DFT results

compound	case	method	remark	formation energy ΔEf with respect to solid ruthenium and gaseous CH4, H2O and H2 [eV]
Ru(tmm)(CO)2 adsorbed on Ru(10-11)	tmm: trimethylenemethane	rev-vdW-DF2	this method missed its lab check	4.54